{"formula": "hexagonal NaIn2(10-11) surface", "sg": "P6/mmm", "case": "film thickness 5.5 Å", "xc": "GGA-PBE", "mean distance to the nearest neighbour [Å]": 3.129, "distance between the film's outermost nuclei [Å]": 3.269, "shortest distance between two atoms [Å]": 2.980}
{"formula": "orthorhombic ordered CoP0.5As0.5(010) surface", "sg": "Pmn21", "case": "film thickness 10.4 Å", "xc": "GGA-PBEsol", "mean distance to the nearest neighbour [Å]": 2.238, "distance between the film's outermost nuclei [Å]": 9.750, "shortest distance between two atoms [Å]": 2.177}
{"formula": "rhombohedral Ti2CN(10-10) surface", "sg": "R-3m", "case": "film thickness 4.3 Å", "xc": "GGA-PBEsol", "mean distance to the nearest neighbour [Å]": 1.963, "distance between the film's outermost nuclei [Å]": 3.905, "shortest distance between two atoms [Å]": 1.848}
{"formula": "cubic Li3Sb(110) surface", "case": "film thickness 4.6 Å", "xc": "GGA-PBE", "mean distance to the nearest neighbour [Å]": 2.651, "distance between the film's outermost nuclei [Å]": 2.551, "shortest distance between two atoms [Å]": 2.613}
{"formula": "orthorhombic ordered W0.5Mo0.5N(100) surface", "sg": "Imm2", "case": "film thickness 4.3 Å", "xc": "GGA-PBE", "mean distance to the nearest neighbour [Å]": 2.090, "distance between the film's outermost nuclei [Å]": 2.714, "shortest distance between two atoms [Å]": 2.052}
{"formula": "cubic Fe3Ni(110) surface", "sg": "Fm-3m", "case": "film thickness 4.0 Å", "xc": "GGA-PBEsol", "mean distance to the nearest neighbour [Å]": 2.359, "distance between the film's outermost nuclei [Å]": 1.958, "shortest distance between two atoms [Å]": 2.357}
{"formula": "zinc-blende HfC", "sg": "F-43m", "case": "(110) surface, 3.5 Å film", "xc": "GGA-PBEsol", "mean distance to the nearest neighbour [Å]": 2.052, "distance between the film's outermost nuclei [Å]": 1.590, "shortest distance between two atoms [Å]": 2.052}
{"formula": "orthorhombic PdNiGe2(010) surface", "sg": "Pmc21", "case": "film thickness 6.0 Å", "xc": "GGA-PBEsol", "mean distance to the nearest neighbour [Å]": 2.410, "distance between the film's outermost nuclei [Å]": 4.743, "shortest distance between two atoms [Å]": 2.396}
{"formula": "Ta2C", "case": "thin (10-10)-oriented layer, ~8 Å thick, outermost Ta replaced by V", "xc": "GGA-PBEsol", "mean distance to the nearest neighbour [Å]": 2.098, "height between the outermost atoms [Å]": 6.327, "distance from a replaced site to the nearest atom of the rest of the film [Å]": 2.000}
{"formula": "In2GaSb2Bi", "sg": "Imm2", "case": "(010) surface, 6.9 Å film", "xc": "GGA-PBEsol", "mean distance to the nearest neighbour [Å]": 2.766, "distance between the film's outermost nuclei [Å]": 5.223, "shortest distance between two atoms [Å]": 2.697}
{"formula": "monoclinic NiCu3(010) surface", "sg": "C2/m", "case": "film thickness 5.0 Å", "xc": "GGA-PBEsol", "mean distance to the nearest neighbour [Å]": 2.403, "distance between the film's outermost nuclei [Å]": 3.616, "shortest distance between two atoms [Å]": 2.358}
{"formula": "WMo4C5", "sg": "Amm2", "case": "(010) surface, 21.7 Å film", "xc": "GGA-PBEsol", "mean distance to the nearest neighbour [Å]": 2.154, "distance between the film's outermost nuclei [Å]": 20.07, "shortest distance between two atoms [Å]": 2.021}
{"formula": "monoclinic InAlGa2P4(010) surface", "sg": "Cm", "case": "film thickness 7.9 Å", "xc": "GGA-PBE", "mean distance to the nearest neighbour [Å]": 2.372, "distance between the film's outermost nuclei [Å]": 6.582, "shortest distance between two atoms [Å]": 2.320}
{"formula": "Hg3STe2", "sg": "P3m1", "case": "(11-20) surface, 4.5 Å film", "xc": "GGA-PBEsol", "mean distance to the nearest neighbour [Å]": 2.614, "distance between the film's outermost nuclei [Å]": 3.010, "shortest distance between two atoms [Å]": 2.464}
{"formula": "CsCl-type LuAu(110) surface", "case": "film thickness 14.8 Å", "xc": "r²SCAN", "mean distance to the nearest neighbour [Å]": 2.963, "distance between the film's outermost nuclei [Å]": 12.43, "shortest distance between two atoms [Å]": 2.910}
{"formula": "δ-AuSn(10-10) surface", "sg": "P63/mmc", "case": "film thickness 3.8 Å", "xc": "GGA-PBEsol", "mean distance to the nearest neighbour [Å]": 2.744, "distance between the film's outermost nuclei [Å]": 1.912, "shortest distance between two atoms [Å]": 2.744}
{"formula": "Sr2ZrTiO6", "sg": "I4/m", "case": "(100) surface, 8.4 Å film", "xc": "r²SCAN", "mean distance to the nearest neighbour [Å]": 2.046, "distance between the film's outermost nuclei [Å]": 7.678, "shortest distance between two atoms [Å]": 1.758}
{"formula": "zinc-blende GaAs", "sg": "F-43m", "case": "(110) surface, 14.3 Å film", "xc": "r²SCAN", "mean distance to the nearest neighbour [Å]": 2.440, "distance between the film's outermost nuclei [Å]": 12.49, "shortest distance between two atoms [Å]": 2.420}
{"formula": "tetragonal MnFeNi2(100) surface", "sg": "I-4m2", "case": "film thickness 7.1 Å", "xc": "GGA-PBE", "mean distance to the nearest neighbour [Å]": 2.455, "distance between the film's outermost nuclei [Å]": 5.565, "shortest distance between two atoms [Å]": 2.413}
{"formula": "orthorhombic ScNbGa2Sb2(010) surface", "sg": "Amm2", "case": "film thickness 3.9 Å", "xc": "GGA-PBEsol", "mean distance to the nearest neighbour [Å]": 2.722, "distance between the film's outermost nuclei [Å]": 3.655, "shortest distance between two atoms [Å]": 2.671}
{"formula": "monoclinic SnGeSb2Te5(010) surface", "sg": "Cm", "case": "film thickness 6.1 Å", "xc": "GGA-PBEsol", "mean distance to the nearest neighbour [Å]": 2.776, "distance between the film's outermost nuclei [Å]": 3.730, "shortest distance between two atoms [Å]": 2.678}
{"formula": "rhombohedral CdSnTe3(11-20) surface", "sg": "R3m", "case": "film thickness 6.6 Å", "xc": "GGA-PBE", "mean distance to the nearest neighbour [Å]": 2.809, "distance between the film's outermost nuclei [Å]": 4.854, "shortest distance between two atoms [Å]": 2.667}
{"formula": "rhombohedral InGaNSb(11-20) surface", "sg": "R3m", "case": "film thickness 5.8 Å", "xc": "GGA-PBEsol", "mean distance to the nearest neighbour [Å]": 2.134, "distance between the film's outermost nuclei [Å]": 4.884, "shortest distance between two atoms [Å]": 1.852}
{"formula": "orthorhombic Sr3P4(010) surface", "sg": "Fdd2", "case": "film thickness 12.9 Å", "xc": "r²SCAN", "mean distance to the nearest neighbour [Å]": 2.582, "distance between the film's outermost nuclei [Å]": 11.42, "shortest distance between two atoms [Å]": 2.219}
{"formula": "tetragonal MgSc2Ga2(100) surface", "sg": "P4/mbm", "case": "film thickness 7.2 Å", "xc": "r²SCAN", "mean distance to the nearest neighbour [Å]": 2.765, "distance between the film's outermost nuclei [Å]": 5.875, "shortest distance between two atoms [Å]": 2.689}
{"formula": "MoRu", "sg": "P-6m2", "case": "(11-20) surface, 6.9 Å film", "xc": "GGA-PBE", "mean distance to the nearest neighbour [Å]": 2.603, "distance between the film's outermost nuclei [Å]": 5.338, "shortest distance between two atoms [Å]": 2.571}
{"formula": "orthorhombic CoNiSi2(010) surface", "sg": "Pmc21", "case": "film thickness 11.7 Å", "xc": "GGA-PBE", "mean distance to the nearest neighbour [Å]": 2.255, "distance between the film's outermost nuclei [Å]": 10.67, "shortest distance between two atoms [Å]": 2.208}
{"formula": "hexagonal GaN(10-10) surface", "case": "film thickness 8.3 Å", "xc": "GGA-PBEsol", "mean distance to the nearest neighbour [Å]": 1.874, "distance between the film's outermost nuclei [Å]": 6.389, "shortest distance between two atoms [Å]": 1.812}
{"formula": "hexagonal WCu5(10-10) surface", "sg": "P6322", "case": "film thickness 3.9 Å", "xc": "GGA-PBE", "mean distance to the nearest neighbour [Å]": 2.474, "distance between the film's outermost nuclei [Å]": 4.708, "shortest distance between two atoms [Å]": 2.417}
{"formula": "KScO2", "sg": "R-3m", "case": "(11-20) surface, 9.6 Å film", "xc": "GGA-PBEsol", "mean distance to the nearest neighbour [Å]": 2.182, "distance between the film's outermost nuclei [Å]": 8.870, "shortest distance between two atoms [Å]": 1.967}
{"formula": "monoclinic TiSnS2Se2", "sg": "P2/m", "case": "freestanding sheet, 1L", "xc": "PBE+D3(BJ)", "mean distance to the nearest neighbour [Å]": 2.528, "height between the outermost atoms [Å]": 3.275, "lattice constant a [Å]": 3.534, "lattice constant b [Å]": 6.423}
{"formula": "Mo2N", "sg": "R-3m", "case": "(10-11) surface, 9.8 Å film", "xc": "GGA-PBEsol", "mean distance to the nearest neighbour [Å]": 2.087, "distance between the film's outermost nuclei [Å]": 8.073, "shortest distance between two atoms [Å]": 2.035}